| formula | symmetry | case | method | remark | result | expt. |
|---|---|---|---|---|---|---|
| wurtzite CdS (11-20) | - | 6.3 Å film | HSE06@PBE | - | computed bandgap 2.86 eV | bulk CdS (P63mc): band gap = 2.53 eV (298 K) |
| kesterite-type Cu2ZnSnS4 | - | indium-for-tin substitution (In_Sn), 1 in 4 | PBE | doubtful: it includes the strain energy of another functional's geometry | substitutional energy -0.53 eV | - |
| L11 CuNi (11-20) | R-3m, no. 166 | 5.0 Å film | PBE | doubtful | DOS within ~0.2 eV of E_F 1.382 states/eV per atom | - |
| Hf3C2N (001) | I4/mmm, no. 139 | 6.9 Å film | PBEsol | - | nearest-neighbor distance averaged over all atoms 2.227 Å; separation of the film's two opposite outermost atomic planes 4.566 Å; shortest interatomic distance d_min 2.171 Å | - |
| V2MnFe | P4/mmm | neutral Fe-on-Mn antisite, 32-atom cell | PBE | - | mean outward relaxation of the nearest neighbours around the defect 0.011 Å; maximum change in position of a host atom 0.011 Å | - |
| hcp Cd (0001) | - | 13.2 Å film | RPBE | - | DOS within ~0.2 eV of E_F 0.329 states/eV per atom | - |
| θ-TaN | - | zirconium-for-tantalum substitution (Zr_Ta), 1 in 18 | PBEsol | doubtful | DOS within ~0.4 eV of E_F 0.146 states/eV per atom | - |
| GaAlTeO6 | P-421m, no. 113 | - | r2SCAN | - | harmonic average of the effective mass of holes over crystal directions 1.378 m0; VRH shear modulus G 129.2 GPa; Young's modulus E in the Hill approximation 324.6 GPa; elastic constant C11 304.1 GPa; elastic constant C12 172.8 GPa | - |